| crystal | symmetry | system | theory | remark | surface energy per unit area [J m⁻²] |
|---|---|---|---|---|---|
| IrCo4Ni3 | P3m1 | (11-20)-oriented surface, thickness t = 3.8 Å | HSE12s | doubtful: it includes the strain energy of another functional's geometry | 1.6 |
| PtAg | R-3m | (0001)-oriented surface, thickness t = 9.4 Å | GGA-PBEsol | - | 1.2 |
| RhPtPd4 | C2/m | (001)-oriented surface, thickness t = 8.4 Å | GGA-PBEsol | - | 1.9 |
| Y3Au2Ag3 | P-62m | (10-10) surface, 6.4 Å film | GGA-PBEsol | - | 1.4 |
| Pd4Au5 | I4/mmm | (100)-oriented surface, thickness t = 8.5 Å | r2SCAN+D3(BJ)-ATM | - | 1.8 |
| ScZrP2 | R-3m | (11-20)-oriented surface, thickness t = 3.7 Å | GGA-PBEsol | - | 1.6 |
| TaFe2Pt | I-4m2 | (100)-oriented surface, thickness t = 7.4 Å | optB88-vdW | doubtful: it includes the strain energy of another functional's geometry | 2.9 |
| BaCa2Mg | P4mm | (110)-oriented surface, thickness t = 8.7 Å | HSE | doubtful: it includes the strain energy of another functional's geometry | 0.4 |